First-principles data

When the reaction O-MoCl4* + H2O + H2O → O-MoCl3(OH)* + HCl + H2O (co-reactant's ligand exchange; following O-H* + MoCl5 → O-MoCl4* + HCl; the grafted Mo is bonded to one O of the surface) on OH-terminated α-cristobalite SiO2(101), 4.9 single SiOH/nm² (1.63 nm² slab cell) is calculated with transition-state theory on HSE06-D3(BJ)//r2SCAN+rVV10 with a ωB97M-V cluster correction (remark: r2SCAN+rVV10 missed its lab check on barriers; the products lie above the transition state; the saddle may be that of another motion), the log10 of the rate coefficient in s⁻¹ for the barrier crossing out of an intermediate at 100 °C is 3.6, the log10 of the rate coefficient in s⁻¹ for the barrier crossing out of an intermediate at 200 °C is 5.9, the log10 of the rate coefficient in s⁻¹ for the barrier crossing out of an intermediate at 300 °C is 7.5 and the log10 of the rate coefficient in s⁻¹ for the barrier crossing out of an intermediate at 400 °C is 8.5. We ran transition-state theory on RPBE//r2SCAN+rVV10 on the reaction H* + H* → H2(g) (recombinative desorption) at neighbouring atoms of two dimers in one row (Si-H and Si-H) on otherwise clean Si(001)-2×1, with one Ge atom just under the site (2.36 nm² cell) (remark: r2SCAN+rVV10 missed its lab check on barriers; a bare dimer is flat rather than buckled in some state) and found that its log10 of the rate constant in s⁻¹ at 400 °C is -0.9, its log10 of the rate constant in s⁻¹ at 600 °C is 2.6, its log10 of the rate constant in s⁻¹ at 800 °C is 4.8 and its log10 of the rate constant in s⁻¹ at 1000 °C is 6.3. We ran transition-state theory on r2SCAN+rVV10 on the reaction N-H* + SiH(NMe2)3 → N-SiH(NMe2)2* + HNMe2 (first ligand exchange) on AlN (10-10) surface, NH2:Al = 1:1 and H:N = 1:1 in the top layer, NH2 on Al and H on N (0.93 nm² slab cell) (remark: this method missed its lab check on barriers; other bonds change too) and found that its log10 of the surface reaction rate constant in s⁻¹, starting from the adsorbed state, at 100 °C is -4.2, its log10 of the surface reaction rate constant in s⁻¹, starting from the adsorbed state, at 200 °C is -0.7, its log10 of the surface reaction rate constant in s⁻¹, starting from the adsorbed state, at 300 °C is 1.5 and its log10 of the surface reaction rate constant in s⁻¹, starting from the adsorbed state, at 400 °C is 3.1. We ran transition-state theory on rev-vdW-DF2//r2SCAN+rVV10 on the reaction N-H* + SiH2(NHtBu)2 → N-SiH(NHtBu)2* + H2 (first ligand exchange) on β-Si3N4(0001) (NH2: 6.0/nm², NH: 6.0/nm²) (periodic cell with a 1.50 nm² cross section) (remark: r2SCAN+rVV10 missed its lab check on barriers; a higher saddle may lie on the way) and found that its base-10 logarithm of the forward reaction rate constant (s⁻¹) from the adsorbed complex at 100 °C is -4.3, its base-10 logarithm of the forward reaction rate constant (s⁻¹) from the adsorbed complex at 200 °C is -0.9, its base-10 logarithm of the forward reaction rate constant (s⁻¹) from the adsorbed complex at 300 °C is 1.4 and its base-10 logarithm of the forward reaction rate constant (s⁻¹) from the adsorbed complex at 400 °C is 3.0.